First-principles data

cubic CdO in Fm-3m, no. 225; DFT-PBEsol; DOS within ~0.2 eV of EF: 0.230 states/eV per atom; average Fermi velocity: 2.398 10⁵ m/s
trigonal Mg4As2S in P3m1, no. 156, P3m1 order with 25% unlike pairs; DFT-PBE; DOS within ~0.4 eV of EF: 0.284 states/eV per atom; E − E(P-6m2 order, 100% unlike pairs): 96.10 meV per atom